Crystal, Space group, System, Theory, Remark, Surface energy γ [J/m2]
Pt8PdCu2, C2/m, "(100) surface, 13.4 Å film", EAM (force field), -, 2.4
Ta5Pd, P4/mmm, "(110) slab, slab thickness = 9.3 Å", DFT-HSE06, doubtful: it includes the strain energy of another functional's geometry, 2.6
BiIn3Se6, P21/m, "(010) slab, slab thickness = 4.1 Å", DFT-PBEsol, -, 0.2
UCuAs2, P4/nmm, "(100) slab, slab thickness = 7.8 Å", DFT-HSE06, doubtful: it includes the strain energy of another functional's geometry, 1.2
NaMg2AlS4, I-42m, "(100) slab, slab thickness = 6.0 Å", BLYP, doubtful: it includes the strain energy of another functional's geometry, 0.6
Pb5SSe4, I4/m, "(110) surface, 13.6 Å film", DFT-r2SCAN, -, 0.3
FrGaSSe, P-1, "(100) slab, slab thickness = 11.1 Å", DFT-HSE06, -, 0.3
CrIr, P-6m2, "(11-20) slab, slab thickness = 9.3 Å", DFT (LDA), doubtful: it includes the strain energy of another functional's geometry, 3.5
W5Ag2, C2/m, "(110) slab, slab thickness = 13.1 Å", r2SCAN+SOC, doubtful: it includes the strain energy of another functional's geometry, 2.8
ordered Ta0.375Nb0.625, P4/mmm, "(110) slab, slab thickness = 11.6 Å", DFT-r2SCAN, -, 2.3
rock salt uranium monoarsenide, -, "(001) slab, slab thickness = 11.4 Å", DFT-r2SCAN, doubtful: it includes the strain energy of another functional's geometry, 0.8
Fe5WSi4, P4/mmm, "(110) slab, slab thickness = 3.8 Å", DFT-PBEsol, -, 2.5
ScZrIn, P63/mmc, "(10-10) slab, slab thickness = 4.3 Å", DFT-HSE06, doubtful: it includes the strain energy of another functional's geometry, 1.5
BaOsF6, R-3m, "(11-20) slab, slab thickness = 7.5 Å", SevenNet-l3i5+D3(BJ) (machine-learned potential), -, 0.3
RuRh2, I4/mmm, "(001) slab, slab thickness = 11.3 Å", DFT-HSE06, doubtful: it includes the strain energy of another functional's geometry, 2.5
ordered CaGa1.5Al0.5, Cm, "(010) slab, slab thickness = 4.5 Å", DFT-r2SCAN, -, 1.0